DFT results

| Crystal | Symmetry | Case | Functional | Surface energy σ [J/m^2] |
|---|---|---|---|---|
| ScBi2S4Br | #12 | (1 0 -1) surface | r2SCAN+rVV10 | 0.3 |